alpha-molybdenum diboride, (11-20) face, 4.5 Å film | r²SCAN | work function: 5.22 eV
VTiGe [P4/nmm], (001) face, 7.0 Å film | r2SCAN+D3(BJ) | work function: 3.31 eV
Au5Ta, (10-10) slab, about 13 Å thick ({11-20} on the underlying hexagonal axes), with Hg for the outermost Au | GGA-PBEsol | work function: 4.44 eV
Au3Ag [P-6m2], (11-20) surface, 8.6 Å film | GGA-PBEsol | work function: 4.86 eV
BiPtSe [P213], (001) face, 9.7 Å film | r2SCAN+SOC | work function: 4.50 eV
Ni2SrP2 [I4/mmm], (100) face, 15.6 Å film | HISS | work function: 4.12 eV
Fe3V2Ta [P4/mmm], (101) face, 10.7 Å film | mBEEF | work function: 3.87 eV
Au3Cu [P63/mmc], (10-10) surface, 9.7 Å film | r²SCAN (remark: doubtful) | work function: 5.12 eV
Ca2PdAu, (010) film, about 9 Å thick (on the ordered crystal's own axes), with Zn for the outermost Au | GGA-PBEsol | work function: 3.17 eV
CrScAs2 [R-3m], (11-20) face, 7.5 Å film | mBEEF | work function: 4.67 eV
Ag5SF4 [I4/m], (100) surface, 7.8 Å film | HSE06 | work function: 6.00 eV
BiSrBaF2 [I4mm], (100) face, 6.2 Å film | LDA | work function: 1.80 eV
ZrAuGa [Pnma], (110) surface, 3.4 Å film | GGA-PBEsol | work function: 4.17 eV
AlRuZr [Cmcm], (100) face, 4.1 Å film | r2SCAN+SOC | work function: 4.40 eV
Mg2Pd3Zn [P4/mmm], (110) surface, 6.3 Å film | HSE06 (remark: doubtful) | work function: 4.08 eV
CuTiHf [I4mm], (110) face, 8.6 Å film | r²SCAN | work function: 4.03 eV
HfMoN2 [Pnma], (010) surface, 7.5 Å film | rev-vdW-DF2 | work function: 4.07 eV
Al2CuRu3 [P-3m1], (11-20) face, 8.4 Å film | r²SCAN | work function: 4.77 eV
Zr8NO2, (10-10) slab, about 12 Å thick (on the ordered crystal's own axes), with C for the outermost O | HSE06 | work function: 3.52 eV
Ba5Sr4 [I4/mmm], (100) surface, 21.5 Å film | GGA-PBEsol | work function: 2.41 eV
Sn2MgAs2 [R-3m], (11-20) face, 8.1 Å film | SG4 | work function: 4.38 eV
Al3Ni2CoRu2 [R3m], (11-20) face, 6.1 Å film | r2SCAN+rVV10 | work function: 4.88 eV
WTi2ZrN2 [Amm2], (010) face, 13.8 Å film | GGA-PBEsol | work function: 3.59 eV
Sn4AuPd2 [C2/m], (110) face, 3.7 Å film | vdW-DF-cx | work function: 4.32 eV